First-principles data

According to r2SCAN+rVV10, Be(0001) on a MgF2(101) substrate has a spacing of 2.35 Å. According to r2SCAN+rVV10, TiAl(101) on YF3(010) (β-YF3 structure) has a spacing of 1.56 Å. At the r2SCAN+rVV10 level, Ag(001) on a VC(110) substrate shows a spacing of 2.06 Å. At the r2SCAN+rVV10 level, Sn(100) on Ga2O3(010) (β-gallia structure) shows a spacing of 2.11 Å. At the r2SCAN+rVV10 level, Al3Sc(111) on AlF3(11−20) (rhombohedral trifluoride structure) shows a spacing of 2.05 Å. According to r2SCAN+rVV10, Pt(001) on a brookite-type TiO2(110) substrate has a spacing of 2.02 Å. At the r2SCAN+rVV10 level, Ni(111) on a MgWO4(010) substrate shows a spacing of 2.04 Å. According to r2SCAN+rVV10, Sn(100) on a Sr-ended SrZrO3(010) substrate has a spacing of 2.72 Å. At the r2SCAN+rVV10 level, Ga(010) on a ThO2(110) substrate shows a spacing of 2.67 Å. According to r2SCAN+rVV10, Mo(110) on an AlN(11−20) substrate has a spacing of 2.04 Å. According to r2SCAN+rVV10, Cu(001) on a PtCoO2(01−12) substrate has a spacing of 1.69 Å. At the r2SCAN+rVV10 level, In(101) on a MgTiO3(10−14) substrate shows a spacing of 2.12 Å. At the r2SCAN+rVV10 level, Cu3Au(111) on a MgWO4(010) substrate shows a spacing of 2.31 Å. At the r2SCAN+rVV10 level, RuAl(110) on an IrO2(110) substrate shows a spacing of 1.31 Å. At the r2SCAN+rVV10 level, NiAl(110) on a PtCoO2(11−20) substrate shows a spacing of 1.88 Å. At the r2SCAN+rVV10 level, Au(001) on an Y2SiO5(001) substrate shows a spacing of 2.25 Å. At the r2SCAN+rVV10 level, Tl(0001) on a Si2N2O(110) substrate shows a spacing of 2.20 Å. According to r2SCAN+rVV10, Sn(100) on a Ca-ended CaTiO3(010) substrate has a spacing of 2.74 Å. At the r2SCAN+rVV10 level, Ni(111) on Al2O3(01−12) (corundum structure) shows a spacing of 1.99 Å. At the r2SCAN+rVV10 level, Pb(111) on a tetragonal zirconia-type ZrO2(101) substrate shows a spacing of 2.83 Å. At the r2SCAN+rVV10 level, Ru(0001) on a CuAlO2(01−12) substrate shows a spacing of 2.07 Å. At the r2SCAN+rVV10 level, Ni(001) on Y2SiO5(−111) (X2 oxyorthosilicate structure) shows a spacing of 1.71 Å. According to r2SCAN+rVV10, Ru(0001) on NiSi(111) (MnP structure) has a spacing of 1.60 Å. At the r2SCAN+rVV10 level, Mo(110) on SrHfO3(001) (orthorhombic perovskite structure) shows a spacing of 1.45 Å.